Computed values

formula; case; theory; remark; result
amorphous mixed oxide of indium, gallium and zinc in the atomic proportions 2:3:1; "O atom (bonded to 3 Ga; 3.13 Å from the defect) at an O vacancy (charge 0; the missing O was bonded to 1 In, 2 Ga and 1 Zn; nearest metals In at 1.6 Å, Ga at 1.7 Å, Ga at 2.3 Å, Zn at 2.8 Å and Ga at 3.4 Å)"; HSE06 on r2SCAN geometries; "such values missed their lab check; a learned potential made the glass"; ¹⁷O quadrupolar coupling constant C_Q 6.50 MHz
amorphous Ga-Zn oxide (Ga:Zn = 5:1); O atom (bonded to 3 Ga and 1 Zn at 1.88 to 2.28 Å), defect-free, quenched sample 5; HSE06 on r2SCAN geometries; "such values missed their lab check; a learned potential made the glass; the sign means little, as η is near 1"; ¹⁷O quadrupolar coupling constant C_Q 3.28 MHz
amorphous indium gallium oxide with an atomic In:Ga ratio of 1:2; "O atom (bonded to 1 In and 2 Ga; 3.69 Å from the defect) at interstitial H (charge -1; as a hydroxyl; nearest metals Ga at 2.5 Å, In at 2.7 Å, Ga at 2.8 Å, Ga at 3.0 Å and In at 3.1 Å)"; r²SCAN; "such values missed their lab check; a learned potential made the glass; metals trap two of the electrons, and in HSE06 such forms are almost never as stable as charge +1"; "¹⁷O quadrupolar coupling constant C_Q 5.37 MHz; ηQ 0.57"
low-density a-InGaZnO₄ model with ρ = 4.75 g·cm⁻³; "O atom (bonded to 2 In and 1 Zn; 3.96 Å from the defect) at an O vacancy holding one H (charge -1; as H on metal; the missing O was bonded to 2 In, 1 Ga and 1 Zn; nearest metals In at 1.7 Å, Ga at 2.0 Å, In at 2.4 Å, Zn at 2.7 Å and Zn at 3.4 Å)"; r²SCAN; "such values missed their lab check; a learned potential made the glass; it may ionize in a larger cell; metals trap two of the electrons, and in HSE06 such forms are almost never as stable as charge +1"; "¹⁷O quadrupolar coupling constant C_Q 4.80 MHz; ηQ 0.68"
amorphous gallium zinc oxide with an atomic Ga:Zn ratio of 2:1; "O atom (bonded to 3 Ga; 2.87 Å from the defect) at an O vacancy holding two H (charge 0; as two H on metals; the missing O was bonded to 2 Ga and 1 Zn; nearest metals Ga at 2.0 Å, Zn at 2.0 Å, Ga at 2.3 Å, Ga at 3.2 Å and Ga at 3.2 Å)"; HSE06 on r2SCAN geometries; "such values missed their lab check; a learned potential made the glass"; ¹⁷O quadrupolar coupling constant C_Q 2.47 MHz
amorphous mixed oxide of indium, gallium and zinc in the atomic proportions 1:3:6; "O atom (bonded to 1 In and 3 Zn; 3.43 Å from the defect) at an O vacancy (charge 0; the missing O was bonded to 1 In, 1 Ga and 2 Zn; nearest metals In at 1.6 Å, Ga at 1.9 Å, Zn at 2.1 Å, Zn at 2.1 Å and Zn at 3.5 Å)"; LAK on r2SCAN geometries; "such values missed their lab check; a learned potential made the glass"; ¹⁷O quadrupolar coupling constant C_Q 1.95 MHz
amorphous gallium zinc oxide with an atomic Ga:Zn ratio of 1:2; "O atom (bonded to 4 Zn; 2.84 Å from the defect) at an O vacancy (charge +2; the missing O was bonded to 2 Ga and 2 Zn; nearest metals Zn at 2.1 Å, Ga at 2.5 Å, Ga at 2.6 Å, Ga at 2.6 Å and Zn at 2.7 Å)"; HSE06 on r2SCAN geometries; "such values missed their lab check; a learned potential made the glass"; ¹⁷O quadrupolar coupling constant C_Q 2.66 MHz
amorphous indium gallium oxide with an atomic In:Ga ratio of 1:5; "O atom (bonded to 3 Ga; 3.32 Å from the defect) at interstitial H (charge -1; as a hydroxyl; nearest metals Ga at 2.4 Å, Ga at 2.5 Å, Ga at 2.5 Å, Ga at 2.7 Å and Ga at 2.8 Å)"; r²SCAN; "such values missed their lab check; a learned potential made the glass; metals trap two of the electrons, and in HSE06 such forms are almost never as stable as charge +1"; "¹⁷O quadrupolar coupling constant C_Q 4.88 MHz; ηQ 0.35"
Ga₂O₃ in the amorphous phase; "O atom (neighbours Ga at 1.80 Å (which has 3 O), Ga at 1.83 Å (4 O), Ga at 2.17 Å (5 O); 2.6 Å from the defect) at an O vacancy holding two H (charge 0; as two H on metals; the missing O was bonded to 3 Ga; nearest metals Ga at 1.8 Å, Ga at 1.9 Å, Ga at 2.0 Å, Ga at 2.8 Å and Ga at 3.2 Å)"; HSE06 on r2SCAN geometries; "such values missed their lab check; a learned potential made the glass"; "¹⁷O quadrupolar coupling constant C_Q 5.97 MHz; ηQ 0.27"
amorphous mixed oxide of indium, gallium and zinc in the atomic proportions 10:1:1; "O atom (bonded to 4 In; 3.06 Å from the defect) at an O vacancy (charge 0; the missing O was bonded to 3 In and 1 Ga; nearest metals Ga at 1.7 Å, In at 1.9 Å, In at 2.4 Å, In at 2.9 Å and In at 3.5 Å)"; LAK on r2SCAN geometries; "such values missed their lab check; a learned potential made the glass"; ¹⁷O quadrupolar coupling constant C_Q 1.87 MHz
amorphous indium zinc oxide with an atomic In:Zn ratio of 5:1; O atom (bonded to 4 In at 2.10 to 2.24 Å), undefected host, quenched structure no. 7; r²SCAN; "such values missed their lab check; a learned potential made the glass"; "¹⁷O quadrupolar coupling constant C_Q -2.03 MHz; ηQ 0.59"
amorphous mixed oxide of indium, gallium and zinc in the atomic proportions 3:2:1; "O atom (bonded to 2 Ga and 1 Zn; 2.64 Å from the defect) at an O vacancy holding one H (charge +1; as H on metal; the missing O was bonded to 1 Ga and 3 Zn; nearest metals Ga at 1.8 Å, Zn at 2.1 Å, Zn at 2.4 Å, Zn at 2.5 Å and In at 3.2 Å)"; LAK on r2SCAN geometries; "such values missed their lab check; a learned potential made the glass"; ¹⁷O quadrupolar coupling constant C_Q 4.87 MHz
amorphous indium gallium oxide with an atomic In:Ga ratio of 2:1; O atom (bonded to 4 In at 2.11 to 2.53 Å), undefected host, quenched structure no. 4; r²SCAN; "such values missed their lab check; a learned potential made the glass"; "¹⁷O quadrupolar coupling constant C_Q 2.72 MHz; ηQ 0.82"
amorphous indium zinc oxide with an atomic In:Zn ratio of 1:2; "O atom (bonded to 4 Zn; 3.09 Å from the defect) at an O vacancy (charge 0; the missing O was bonded to 1 In and 3 Zn; nearest metals Zn at 1.6 Å, In at 1.6 Å, Zn at 2.2 Å, Zn at 2.8 Å and In at 3.3 Å)"; LAK on r2SCAN geometries; "such values missed their lab check; a learned potential made the glass; it may ionize in a larger cell"; ¹⁷O quadrupolar coupling constant C_Q 1.29 MHz
amorphous Ga-Zn oxide (Ga:Zn = 1:1); "O atom (neighbours Ga at 1.85 Å (which has 4 O), Zn at 1.93 Å (4 O), Zn at 2.09 Å (3 O), Zn at 2.13 Å (3 O); 3.22 Å from the defect) at an O vacancy (charge 0; the missing O was bonded to 1 Ga and 3 Zn; nearest metals Zn at 1.5 Å, Zn at 1.6 Å, Zn at 1.9 Å, Ga at 1.9 Å and Zn at 3.7 Å)"; LAK on r2SCAN geometries; "such values missed their lab check; a learned potential made the glass"; "¹⁷O quadrupolar coupling constant C_Q 1.92 MHz; ηQ 0.81"
amorphous mixed oxide of indium, gallium and zinc in the atomic proportions 2:1:3; "O atom (bonded to 3 In and 1 Zn; 3.84 Å from the defect) at an O vacancy (charge +2; the missing O was bonded to 2 In and 2 Zn; nearest metals In at 2.4 Å, In at 2.4 Å, Zn at 2.6 Å, Zn at 3.4 Å and Zn at 3.5 Å)"; LAK on r2SCAN geometries; "such values missed their lab check; a learned potential made the glass"; ¹⁷O quadrupolar coupling constant C_Q 2.09 MHz
amorphous indium gallium oxide with an atomic In:Ga ratio of 1:1; "O atom (bonded to 1 In and 2 Ga; 3.37 Å from the defect) at an O vacancy holding one H (charge -1; as H on metal; the missing O was bonded to 2 In and 1 Ga; nearest metals Ga at 1.9 Å, In at 2.3 Å, In at 2.5 Å, In at 3.6 Å and Ga at 3.7 Å)"; LAK on r2SCAN geometries; "such values missed their lab check; a learned potential made the glass; it may ionize in a larger cell; metals trap two of the electrons, and in HSE06 such forms are almost never as stable as charge +1"; ¹⁷O quadrupolar coupling constant C_Q 4.93 MHz
amorphous mixed oxide of indium, gallium and zinc in the atomic proportions 3:1:1; "O atom (bonded to 4 In; 2.93 Å from the defect) at interstitial H (charge -1; as H on metal; nearest metals Zn at 1.9 Å, In at 1.9 Å, In at 2.1 Å, In at 3.1 Å and In at 3.2 Å)"; LAK on r2SCAN geometries; "such values missed their lab check; a learned potential made the glass; usually not the lowest form at this charge; includes a lasting rearrangement of the glass"; ¹⁷O quadrupolar coupling constant C_Q 2.07 MHz
amorphous indium zinc oxide with an atomic In:Zn ratio of 1:3; "O atom (bonded to 1 In and 2 Zn; 2.94 Å from the defect) at an O vacancy with one H 3.9 Å away (charge -1; as H on metal; the missing O was bonded to 1 In and 3 Zn; the metals nearest to the vacant site are Zn at 1.5 Å, Zn at 1.7 Å, Zn at 1.8 Å, Zn at 2.6 Å and Zn at 2.9 Å)"; LAK on r2SCAN geometries; "such values missed their lab check; a learned potential made the glass; metals trap two of the electrons, and in HSE06 such forms are almost never as stable as charge +1"; ¹⁷O quadrupolar coupling constant C_Q 4.90 MHz
amorphous mixed oxide of indium, gallium and zinc in the atomic proportions 5:1:3; "O atom (bonded to 2 In and 1 Ga; 3.10 Å from the defect) at an O vacancy holding one H (charge +1; as H on metal; the missing O was bonded to 4 In; nearest metals In at 2.0 Å, In at 2.0 Å, In at 2.3 Å, In at 3.6 Å and In at 3.6 Å)"; LAK on r2SCAN geometries; "such values missed their lab check; a learned potential made the glass"; ¹⁷O quadrupolar coupling constant C_Q 5.31 MHz
amorphous mixed oxide of indium, gallium and zinc in the atomic proportions 1:2:1; O atom (bonded to 2 Ga and 1 Zn at 1.84 to 2.02 Å), undefected host, quenched structure no. 6; r²SCAN; "such values missed their lab check; a learned potential made the glass"; "¹⁷O quadrupolar coupling constant C_Q 4.16 MHz; ηQ 0.10"
amorphous In-Ga-Zn oxide (In:Ga:Zn = 1:4:1); "O atom (bonded to 1 In and 2 Ga; 2.61 Å from the defect) at interstitial H (charge -1; as H on metal; nearest metals Zn at 1.7 Å, In at 1.8 Å, Ga at 2.8 Å, Ga at 2.9 Å and Ga at 3.4 Å)"; r²SCAN; "such values missed their lab check; a learned potential made the glass; usually not the lowest form at this charge"; "¹⁷O quadrupolar coupling constant C_Q 4.53 MHz; ηQ 0.17"
amorphous In-Ga-Zn oxide (In:Ga:Zn = 4:2:3); "O atom (bonded to 1 In and 2 Zn; 3.08 Å from the defect) at an O vacancy holding one H (charge -1; as H on metal; the missing O was bonded to 1 In, 1 Ga and 2 Zn; nearest metals Zn at 1.6 Å, Ga at 1.7 Å, Zn at 2.0 Å, In at 2.6 Å and Zn at 3.2 Å)"; LAK on r2SCAN geometries; "such values missed their lab check; a learned potential made the glass; it may ionize in a larger cell; metals trap two of the electrons, and in HSE06 such forms are almost never as stable as charge +1"; ¹⁷O quadrupolar coupling constant C_Q 4.53 MHz
amorphous In-Ga oxide (In:Ga = 3:1); "O atom (bonded to 2 In and 1 Ga; 2.90 Å from the defect) at interstitial H (charge +1; as a hydroxyl; nearest metals Ga at 2.4 Å, In at 2.6 Å, In at 2.7 Å, In at 2.9 Å and In at 3.1 Å)"; r²SCAN; "such values missed their lab check; a learned potential made the glass"; "¹⁷O quadrupolar coupling constant C_Q 4.79 MHz; ηQ 0.36"